[SOGGA] YZr2Al4 (I4/mmm, #139): volume = 19.9 Å³/atom